* rhombohedral YHO in R-3m, No. 166: r2SCAN shifted to the HSE06 gap n_⊥c (λ = 589 nm) 2.09, refractive index for 589 nm light polarised parallel to the c-axis 2.03
* tetragonal Bi16O25 in I-42m, No. 121: r2SCAN shifted to the HSE06 gap n_⊥c (λ = 589 nm) 2.43, refractive index for 589 nm light polarised parallel to the c-axis 2.53
* K2Cu2NiF6 in C2/m: r2SCAN+U shifted to the HSE06 gap n_b(589 nm) 1.56, principal refractive index at 589 nm (4° from a) 1.56, RI at 589 nm (close to the ab-plane normal) 1.68
* C12H13NO4S in P-1: r2SCAN+rVV10 shifted to the HSE06 gap n(589 nm) at 33° from the b axis 1.59, RI at 589 nm (12° from the c axis) 1.83, principal refractive index at 589 nm (35° from a) 1.97
* monoclinic Mg2MnTaO6 in P21/m, No. 11: r2SCAN+U shifted to the HSE06 gap RI at 589 nm (7° from the c axis) 2.10, n(589 nm) nearly ⊥ bc 2.18, n_b(589 nm) 2.23
* triclinic C15H12ClN3O in P-1, No. 2: r2SCAN+rVV10 shifted to the HSE06 gap principal refractive index at 589 nm (17° from a) 1.55, RI at 589 nm (15° from the c axis) 2.01, n(589 nm) at 27° from the b axis 2.07
* monoclinic CrPaTe4 in C2/m, No. 12: r2SCAN+rVV10 shifted to the HSE06 gap principal refractive index at 589 nm (12° from a) 3.52, RI at 589 nm (15° from the c axis) 4.03, n_b(589 nm) 4.42
* triclinic IrP2O7 in P-1, No. 2: r2SCAN shifted to the HSE06 gap n(589 nm) at 49° from the b axis 0.84, RI at 589 nm (34° from the c axis) 1.39, principal refractive index at 589 nm (19° from a) 2.37